When a (11-20)-oriented rhombohedral RbAlSbH surface in R3m (17.5 Å thick) is calculated with DFT-PBEsol, the ionisation energy is 3.78 eV.
When trigonal Hf2TeS3 in P-3m1 is calculated with r2SCAN+D3(BJ), the ΔH_mix relative to HfS2 (P-3m1) and HfTe2 (P-3m1) is 20.68 meV/atom.
We ran HSEsol on Rb_Sr in orthorhombic SrCuO2 (dopant: Rb, 12.5%) and found that its electronic DOS in a window of about ±0.4 eV centered on the Fermi energy is 0.111 states/eV per atom.
When monoclinic Cd3Zn2S5 in Cm is calculated with PET-OMat-S (machine-learned potential), the atomic volume is 23.6 Å3/atom.
When Ca4Ga2N in I41/amd is calculated with DFT-HSE06, the calculated band gap is 0.00 eV.
When the (100) surface of PtTe5 in Cmmm (4.1 Å film) is calculated with DFT-HSE06 (remark: doubtful: it includes the strain energy of another functional's geometry), the surface energy γ is 0.36 J/m².
We ran DFT-PBEsol on the (100) surface of SrLaCo in Cmcm (7.8 Å film) and found that its electronic DOS in a window of about ±0.2 eV centered on the Fermi energy is 1.111 states/eV per atom, its spin polarization near the Fermi level is 4.32 % and its maximum local spin moment is 0.533 μ_B.
When a (110)-oriented tetragonal Hf3Zr2C2N3 surface in I4mm (9.1 Å thick) is calculated with DFT-PBEsol, the workfunction is 2.74 eV.
When a (010)-oriented orthorhombic Ti3Ru surface in Immm (8.9 Å thick) is calculated with r2SCAN+rVV10, the workfunction is 4.64 eV.
We ran TM on Cd_i (q = 0) in orthorhombic Cd3ZnS3Se in Amm2 (vs. pure elements, 32 atoms/cell) (remark: doubtful: it includes the strain energy of another functional's geometry) and found that its formation enthalpy is 1.88 eV.
When V_Te (q = 0) in tetragonal Ti2Te in I4/mmm (27-atom host supercell) is calculated with DFT (LDA), the electronic DOS in a window of about ±0.4 eV centered on the Fermi energy is 1.127 states/eV per atom.
When a (110)-oriented tetragonal PdCu4Zn5 surface in P4/mmm (8.3 Å thick) is calculated with r2SCAN+D3(BJ) (remark: doubtful: it includes the strain energy of another functional's geometry), the surface energy γ is 1.79 J/m².
We ran PET-OMat-S (machine-learned potential) on InGaAl6N8 in P3m1 and found that its elastic stiffness coefficient c44 is 95.68 GPa, its Poisson's ratio from the Hill-averaged bulk and shear moduli is 0.250 and its H_V (empirical estimate) is 16.03 GPa.
We ran DFT-HSE06 on Fe substituting for W in hexagonal WSi2 in P6222 (1 in 9) (remark: doubtful: it includes the strain energy of another functional's geometry) and found that its energy of substitution is 1.44 eV.
When monoclinic Mg2Rh in C2/m is calculated with DFT-r2SCAN, the electronic DOS in a window of about ±0.4 eV centered on the Fermi energy is 0.316 states/eV per atom.
When a (010)-oriented monoclinic SrH2PbO2Br2 surface in Cm (6.0 Å thick) is calculated with DFT-r2SCAN, the E_vac − E_CBM is 1.91 eV.